| crystal | space group | theory | remark | energy of formation [eV per atom] |
|---|---|---|---|---|
| ZnGe3O4 | Pmm2 | LDA | doubtful: it includes the strain energy of another functional's geometry | -1.32 |
| GaAl3N2Sb2 | P-4m2 | PBEsol | - | -0.56 |
| Zr3AlC2N2 | P3m1 | PBEsol | - | -0.93 |
| LaNiZnGa | R3m | PET-OMat-S (machine-learned potential) | - | -0.44 |
| Sr2ZnAsBi | P21/m | PBEsol | - | -0.81 |
| YZr2N3 | P-3m1 | rev-vdW-DF2 | - | -1.98 |
| Y2Zn6Ga | P-3m1 | r2SCAN+SOC | doubtful: it includes the strain energy of another functional's geometry | -0.37 |
| MgCdGe2Bi4 | I-4 | HSE06 | doubtful: it includes the strain energy of another functional's geometry | 0.08 |
| CaHfGa | P4/nmm | WC | - | -0.25 |
| LiYRhBi | F-43m | vdW-DF | - | -0.62 |
| PdSi2 | Fm-3m | PBEsol | - | -0.29 |
| Mg3Pt6CoNi2 | C2/m | r2SCAN | - | -0.50 |
| LiICl2 | P63/mmc | optB88-vdW | - | -1.24 |
| PdAuNiSn | P3m1 | PBEsol | - | -0.06 |
| B4PAsSb2 | R3m | PET-OMat-S+D3(BJ) (machine-learned potential) | - | 0.18 |
| TiV5Sb2 | P-4m2 | r2SCAN | - | -0.28 |
| BaCdGe | P63/mmc | r2SCAN+rVV10 | doubtful: it includes the strain energy of another functional's geometry | -0.59 |
| In2Al5N4As3 | R3m | HSE06 | - | -0.59 |
| AgInSTe | Cc | MACE-MPA-0 (machine-learned potential) | - | -0.36 |
| Sc3In2GaN6 | P3m1 | optPBE-vdW | - | -0.96 |
| ScCuSe2 | C2/m | r2SCAN | - | -1.30 |
| La4Zn2O | I4/mmm | r2SCAN | - | -1.04 |
| Mg4MnSe2Te3 | Imm2 | r2SCAN+rVV10 | not the ground state; doubtful: it includes the strain energy of another functional's geometry | -1.08 |
| Ru2Pt | I4/mmm | SOGGA | - | -0.01 |